Calculated properties

Within LAK, B2 PdCu (remark: not checked against measurements) is found to have a ρ₀λ product (constant mean free path approximation) of 11.0 ×10⁻¹⁶ Ω m².
L21 LuAu₂In (structure optimized with r2SCAN) was studied in DFT-r2SCAN, where its ρ₀λ product (constant mean free path approximation) equals 10.9 ×10⁻¹⁶ Ω m².
Within r²SCAN + SOC, YRu₂Si₂ (I4/mmm) (remark: not checked against measurements) is found to have a ρ₀λ product along a (constant mean free path approximation) of 16.2 ×10⁻¹⁶ Ω m², a c-axis ρ₀λ figure of merit in the constant-mean-free-path approximation of 10.0 ×10⁻¹⁶ Ω m² and a ρλ averaged over directions at constant λ of 13.4 ×10⁻¹⁶ Ω m².
tetragonal BaNi₂P₄ (structure optimized with r2SCAN) was studied in LAK, where its ρ₀λ product along a (constant mean free path approximation) equals 19.1 ×10⁻¹⁶ Ω m², its c-axis ρ₀λ figure of merit in the constant-mean-free-path approximation equals 20.1 ×10⁻¹⁶ Ω m² and its resistivity times electron mean free path (same λ for all states, from the directional mean of the conductivity) equals 19.5 ×10⁻¹⁶ Ω m².
TiPdGe (Pnma) (r2SCAN structure, axes b < a < c) was studied in DFT-HSE06 (remark: its Fermi surface is small, so slight doping could change this greatly; this method found a gap on its coarse mesh, which may be false), where its ρ₀λ product along a (constant mean free path approximation) equals 363 ×10⁻¹⁶ Ω m², its ρ₀λ product along b (constant mean free path approximation) equals 168 ×10⁻¹⁶ Ω m², its c-axis ρ₀λ figure of merit in the constant-mean-free-path approximation equals 259 ×10⁻¹⁶ Ω m² and its resistivity times electron mean free path (same λ for all states, from the directional mean of the conductivity) equals 239 ×10⁻¹⁶ Ω m².
La₂Pd₂In (P4/mbm) (structure optimized with r2SCAN) was studied in DFT-HSE06, where its ρ₀λ product along a (constant mean free path approximation) equals 19.8 ×10⁻¹⁶ Ω m², its c-axis ρ₀λ figure of merit in the constant-mean-free-path approximation equals 18.8 ×10⁻¹⁶ Ω m² and its resistivity times electron mean free path (same λ for all states, from the directional mean of the conductivity) equals 19.5 ×10⁻¹⁶ Ω m².
Within DFT-PBEsol, HfOs2 (P63/mmc) (r2SCAN structure) is found to have a ρ₀λ product along a (constant mean free path approximation) of 20.8 ×10⁻¹⁶ Ω m², a c-axis ρ₀λ figure of merit in the constant-mean-free-path approximation of 11.3 ×10⁻¹⁶ Ω m² and a resistivity times electron mean free path (same λ for all states, from the directional mean of the conductivity) of 16.3 ×10⁻¹⁶ Ω m².
Nb₂CP (P6₃/mmc) (structure optimized with r2SCAN) was studied in LAK, where its ρ₀λ product along a (constant mean free path approximation) equals 13.0 ×10⁻¹⁶ Ω m², its c-axis ρ₀λ figure of merit in the constant-mean-free-path approximation equals 11.4 ×10⁻¹⁶ Ω m² and its resistivity times electron mean free path (same λ for all states, from the directional mean of the conductivity) equals 12.4 ×10⁻¹⁶ Ω m².
CaRh₂Ge₂ (I4/mmm) was studied in DFT-HSE06 (remark: not checked against measurements), where its ρ₀λ product along a (constant mean free path approximation) equals 22.4 ×10⁻¹⁶ Ω m², its c-axis ρ₀λ figure of merit in the constant-mean-free-path approximation equals 13.9 ×10⁻¹⁶ Ω m² and its ρλ averaged over directions at constant λ equals 18.6 ×10⁻¹⁶ Ω m².
Within DFT-r2SCAN, L10 PtZn (P4/mmm) (structure optimized with r2SCAN) is found to have a ρ₀λ product along a (constant mean free path approximation) of 12.9 ×10⁻¹⁶ Ω m², a c-axis ρ₀λ figure of merit in the constant-mean-free-path approximation of 7.97 ×10⁻¹⁶ Ω m² and a resistivity times electron mean free path (same λ for all states, from the directional mean of the conductivity) of 10.7 ×10⁻¹⁶ Ω m².
L21 Ni₂ZrAl was studied in DFT-PBEsol (remark: not checked against measurements; the lattice has imaginary phonons at 295 K in one or more functionals), where its ρ₀λ product (constant mean free path approximation) equals 9.36 ×10⁻¹⁶ Ω m².
Within TASK, MgCu2-type Al₂La (remark: not checked against measurements) is found to have a ρ₀λ product (constant mean free path approximation) of 17.8 ×10⁻¹⁶ Ω m².
Within r²SCAN + SOC, NbNiGe (Pnma) (r2SCAN structure, axes b < a < c) is found to have a ρ₀λ product along a (constant mean free path approximation) of 13.6 ×10⁻¹⁶ Ω m², a ρ₀λ product along b (constant mean free path approximation) of 29.7 ×10⁻¹⁶ Ω m², a c-axis ρ₀λ figure of merit in the constant-mean-free-path approximation of 21.3 ×10⁻¹⁶ Ω m² and a resistivity times electron mean free path (same λ for all states, from the directional mean of the conductivity) of 19.5 ×10⁻¹⁶ Ω m².
Within LAK, RhSn₄ (I4₁/acd) (structure optimized with r2SCAN) is found to have a ρ₀λ product along a (constant mean free path approximation) of 20.3 ×10⁻¹⁶ Ω m², a c-axis ρ₀λ figure of merit in the constant-mean-free-path approximation of 33.2 ×10⁻¹⁶ Ω m² and a resistivity times electron mean free path (same λ for all states, from the directional mean of the conductivity) of 23.3 ×10⁻¹⁶ Ω m².
rhombohedral Ni₃C (structure optimized with r2SCAN) was studied in DFT-HSE06, where its ρ₀λ product along a (constant mean free path approximation) equals 15.2 ×10⁻¹⁶ Ω m², its c-axis ρ₀λ figure of merit in the constant-mean-free-path approximation equals 9.53 ×10⁻¹⁶ Ω m² and its resistivity times electron mean free path (same λ for all states, from the directional mean of the conductivity) equals 12.7 ×10⁻¹⁶ Ω m².
Within r²SCAN + SOC, TaNi2TeSe (Pnma) (r2SCAN structure, axes b < a < c) (remark: without dispersion, so weakly bound layers or chains may lie too far apart) is found to have a ρ₀λ product along a (constant mean free path approximation) of 12.9 ×10⁻¹⁶ Ω m², a ρ₀λ product along b (constant mean free path approximation) of 17.0 ×10⁻¹⁶ Ω m², a c-axis ρ₀λ figure of merit in the constant-mean-free-path approximation of 937 ×10⁻¹⁶ Ω m² and a resistivity times electron mean free path (same λ for all states, from the directional mean of the conductivity) of 21.8 ×10⁻¹⁶ Ω m².